DFT results

[DFT-r2SCAN] cubic AlGa₃P₄ [P4̄3m, #215], Ta_Ga, chemically ordered alloy (remark: this charge state isn't settled): d_NN(Ta–P) at q = -1 = 2.42 Å, magnitude of the Ta displacement from its lattice site for defect charge -1 = 0.01 Å